monoclinic Sn₆Ge₃Si (space group Cm), neutral Sn-site vacancy (VSn) (site 3 of 6), 30-atom cell, from the pure elements | r²SCAN+SOC (remark: doubtful: it includes the strain energy of another functional's geometry) | E_form 1.53 eV
monoclinic In₆GaP₆Sb (space group Cm), neutral Sb-on-In antisite (SbIn) (site 6 of 6), 42-atom cell, from the pure elements | PET-OMAD-S (machine-learned potential) | E_form 1.79 eV
rhombohedral K₃Cu₃As₂ (space group R3̄m), neutral Cu-on-As antisite (CuAs), 32-atom cell, from the pure elements | MS2 (remark: doubtful: it includes the strain energy of another functional's geometry) | E_form 3.39 eV
trigonal SnBiSe (space group P3m1), neutral Bi-site vacancy (VBi) (next to 3 Bi and 3 Se), 24-atom cell, from the pure elements | HSE (remark: doubtful: it includes the strain energy of another functional's geometry) | E_form 1.27 eV
FeTa2S6 (space group C2/m), neutral S vacancy (site 2 of 3), 27-atom cell, from the pure elements | HSE (remark: doubtful: it includes the strain energy of another functional's geometry) | E_form 1.74 eV
trigonal CoIn₈ (space group P31m), neutral In-site vacancy (VIn) (next to 2 Co and 8 In), 27-atom cell, In-rich | HSE (remark: doubtful: it includes the strain energy of another functional's geometry) | E_form 0.89 eV
rhombohedral Hf₂InN (space group R3m), neutral N self-interstitial (Nᵢ), 28-atom cell, from the pure elements | PET-OMat-S (machine-learned potential) | E_form -0.22 eV
monoclinic Hg₃ZrS₂Cl₆ (space group P2₁/c), neutral Cl-on-S antisite (ClS), 48-atom cell, from the pure elements | r²SCAN (remark: doubtful: it includes the strain energy of another functional's geometry) | E_form 1.02 eV
PtCuTe4 (space group P2/m), neutral Cu vacancy, 48-atom cell, from the pure elements | vdW-DF-C09 (remark: doubtful: it includes the strain energy of another functional's geometry) | E_form 0.58 eV
rhombohedral SnGe₅Si₈ (space group R3m), neutral H interstitial defect (Hᵢ), 42-atom cell, from the pure elements | optPBE-vdW (remark: doubtful: it includes the strain energy of another functional's geometry) | E_form 1.28 eV
tetragonal ZrTiPd (space group P4/mmm), neutral Zr-site vacancy (VZr), 54-atom cell, from the pure elements | GGA-PBEsol | E_form 3.25 eV
orthorhombic WTiMo₂S₈ (space group Pmm2), neutral Mo self-interstitial (Moᵢ), 24-atom cell, from the pure elements | rVV10 (remark: doubtful: the cells may differ in a second way, such as a distortion that only some of them made, so their differences needn't come from the stated change) | E_form 0.38 eV